When Li<sub>4</sub>ZnN<sub>2</sub> [No. 166] is calculated with r²SCAN, the hole mass (harmonic mean over directions) is 1.218 m_e.
We ran AK13 on Lu<sub>2</sub>YBiO<sub>6</sub> [No. 146] and found that its hole mass (harmonic mean over directions) is 7.668 m_e.